Computed values

formula	symmetry	system	method	calculated VBM–CBM gap [eV]
Cu2ZnTiSe4	I-42m	external pressure of 4 GPa	revPBE	0.48